First-principles data

At the r2SCAN+rVV10 level, tetragonal CdZnTe2(112) [zincblende (110)] with a cubic GaSb(110) overlayer shows an ideal work of separation of 1.00 J/m², a minimum distance across the interface of 2.63 Å and a potential energy step across the interfacial dipole layer of -0.04 eV.
At the r2SCAN+rVV10 level, CoAl(110) on Al-ended Ti2AlN(0001) (211 MAX structure) shows a work of separation W_sep of 3.56 J/m², a work of adhesion (lesser of the work of separation and twice the metal surface energy) of 3.56 J/m², an angle of contact of 71 ° and an interfacial spacing d of 2.06 Å.
At the r2SCAN+rVV10 level, orthorhombic BiInO3(110) with a cubic MgS(100) overlayer shows a work of separation W_sep of 0.77 J/m², a minimum interfacial distance of 1.97 Å and a dipole potential step across the interface of 0.37 eV.
According to r2SCAN+rVV10, I-4 Ti3Ge(110) on F-43m ZnTe(110) (remark: this method failed a lab check: work of separation) has a work of separation W_sep of 1.51 J/m².
At the r2SCAN+rVV10 level, Fm-3m HfB12(110) on P-4m2 CdZnTe2(100) [zincblende (110)] (remark: this method failed a lab check: work of separation) shows a work of separation W_sep of 1.24 J/m².
At the r2SCAN+rVV10 level, stannite-type Cu2CdSnTe4(101) with a rhombohedral ZnSnF6(01-12) overlayer shows a work of separation W_sep of 0.42 J/m², a minimum interfacial distance of 2.21 Å and a dipole potential step across the interface of 1.44 eV.
At the r2SCAN+rVV10 level, Cu3Au(111)/Pb-terminated tetragonal perovskite-type PbTiO3(100) (remark: this method failed a lab check: a work of adhesion's change between two substrates) shows a work of separation W_sep of 0.82 J/m², a work of adhesion (lesser of the work of separation and twice the metal surface energy) of 0.82 J/m² and an angle of contact of 120 °.
At the r2SCAN+rVV10 level, NiAl(110) on HfO2(100) (polar orthorhombic hafnia structure) (remark: this method failed a lab check: a work of adhesion's change between two substrates) shows a work of separation W_sep of 1.15 J/m², a work of adhesion (lesser of the work of separation and twice the metal surface energy) of 1.15 J/m² and an angle of contact of 115 °.
At the r2SCAN+rVV10 level, CuAu(101) on TiO2(101) (anatase structure) (remark: this method failed a lab check: a work of adhesion's change between two substrates) shows a work of separation W_sep of 0.62 J/m², a work of adhesion (lesser of the work of separation and twice the metal surface energy) of 0.62 J/m² and an angle of contact of 124 °.
At the r2SCAN+rVV10 level, cubic GaP(111)B with a Mn5Si3-type Ti5Si3(0001) overlayer (remark: this method failed a lab check: work of separation) shows a work of separation W_sep of 2.96 J/m².
According to r2SCAN+rVV10, trigonal BaMg2As2(0001) with a cubic YbHg(111) overlayer (remark: this method failed a lab check: work of separation) has a work of separation W_sep of 1.08 J/m².
At the r2SCAN+rVV10 level, hexagonal BeO(10-10) with a cubic Nb3Ge(100) overlayer (remark: this method failed a lab check: work of separation) shows a work of separation W_sep of 1.07 J/m².
At the r2SCAN+rVV10 level, hexagonal BN(0001) with a monoclinic B4C(010) overlayer shows a work of separation W_sep of 0.26 J/m², a minimum interfacial distance of 3.05 Å and a dipole potential step across the interface of 0.32 eV.
According to r2SCAN+rVV10, orthorhombic RuSb2(110) with a cubic HfB12(110) overlayer (remark: this method failed a lab check: work of separation) has a work of separation W_sep of 1.69 J/m².
According to r2SCAN+rVV10, Pmmn Ag3Sn(001) on P63/mmc Ti3Al(10-10) has a work of separation W_sep of 3.21 J/m², a minimum interfacial distance of 2.66 Å and a ΔΦ (Ag3Sn relative to Ti3Al) of 1.00 eV.
According to r2SCAN+rVV10, orthorhombic GeS(001) with an orthorhombic Y3TaO7(100) overlayer has a work of separation W_sep of 1.08 J/m², a minimum interfacial distance of 1.85 Å and a dipole potential step across the interface of -2.41 eV.
According to r2SCAN+rVV10, tetragonal Hf3Ge2(100) with a TaN(10-10) [P-62m] overlayer has a work of separation W_sep of 3.81 J/m², a minimum interfacial distance of 2.08 Å and a ΔΦ (TaN relative to Hf3Ge2) of 1.23 eV.
At the r2SCAN+rVV10 level, R-3m RbPrSe2(10-14) on Pnnm RuSb2(110) shows a work of separation W_sep of 0.46 J/m², a minimum interfacial distance of 2.70 Å and a dipole potential step across the interface of -1.14 eV.
According to r2SCAN+rVV10, P6/mmm TaB2(10-11) on Pm-3m TmAu(110) has a work of separation W_sep of 2.68 J/m², a minimum interfacial distance of 2.34 Å and a ΔΦ (TaB2 relative to TmAu) of 0.88 eV.
At the r2SCAN+rVV10 level, TiN(001) on Y2SiO5(001) (X2 oxyorthosilicate structure) (remark: this method failed a lab check: a work of adhesion's change between two substrates) shows a work of separation W_sep of 1.03 J/m², a work of adhesion (lesser of the work of separation and twice the metal surface energy) of 1.03 J/m² and an angle of contact of 115 °.
According to r2SCAN+rVV10, P4/mmm TiAl(001) on R-3 CrCl3(0001) (remark: this method failed a lab check: work of separation) has a work of separation W_sep of 1.99 J/m².
At the r2SCAN+rVV10 level, cubic Ir(100) with a tetragonal Y2BiO2(001) overlayer shows a work of separation W_sep of 4.21 J/m², a minimum interfacial distance of 3.17 Å and a ΔΦ (Y2BiO2 relative to Ir) of -1.62 eV.
At the r2SCAN+rVV10 level, TiSi2(111) [Fddd] with a hexagonal NiAs(10-10) overlayer shows a work of separation W_sep of 1.87 J/m², a minimum interfacial distance of 2.22 Å and a ΔΦ (NiAs relative to TiSi2) of 0.46 eV.
According to r2SCAN+rVV10, t-HfO2(100) with an orthorhombic ScSi(111) overlayer (remark: this method failed a lab check: work of separation) has a work of separation W_sep of 1.39 J/m².